* cubic AlAs (F4̄3m, #216), interstitial Cu at the As core of the 60° perfect dislocation, Burgers vector 1/2⟨110⟩, line along ⟨110⟩, glide plane (111), core structure: glide set, with a 5/7 ring and a single period, one defect per 16.1 Å of line: r2SCAN meta-GGA distance between copper and its closest atom in the bulk, charge +1 2.49 Å, Löwdin charge of Cu in the bulk, charge state +1 0.83 e
* ZnO (P63mc), interstitial Cu at the threading screw (c-type) dislocation, Burgers vector [0001], line along [0001], lowest core structure found, one defect per 10.4 Å of line: r2SCAN meta-GGA distance between copper and its closest atom in the bulk, charge +1 1.80 Å, Löwdin charge of Cu in the bulk, charge state +1 0.62 e